First-principles data

## VZr3C4 in Pm-3m, #221
PBEsol results
remark: doubtful
formation energy per atom: -0.69 eV/atom